First-principles data

According to r2SCAN, a Zn atom (neighbours O at 1.91, 2.00 and 2.14 Å; H at 1.81 Å; nearest metal Ga at 2.83 Å; 1.81 Å from the defect) at an O vacancy holding one H (charge +1; as H on metal; the missing O was bonded to 1 In, 1 Ga and 1 Zn; nearest metals Zn at 1.9 Å, In at 2.2 Å, Zn at 2.7 Å, Ga at 2.9 Å and In at 3.2 Å) in low-density amorphous structure of InGaZnO4 at 5.24 grams per cubic centimetre (remark: such values missed their lab check; a learned potential made the glass) has a ⁶⁷Zn NQCC (C_Q) of -21.9 MHz and an EFG asymmetry parameter η of 0.74.